Calculated properties

amorphous InGaZnO4 quenched at 270 K/ps, Ga atom (neighbours O at 1.78, 1.84, 1.92 and 1.93 Å; nearest metal Ga at 2.73 Å; 2.01 Å from the defect) at an O vacancy (charge +2; the missing O was bonded to 1 Ga and 2 Zn; nearest metals Ga at 2.0 Å, Ga at 3.0 Å, Zn at 3.0 Å, Zn at 3.0 Å and Ga at 3.1 Å)
functional: HSE06 on r2SCAN geometries
remark: such values missed their lab check; a learned potential made the glass; includes a lasting rearrangement of the glass
quadrupole coupling C_Q of ⁷¹Ga: 28.5 MHz
field-gradient asymmetry η: 0.69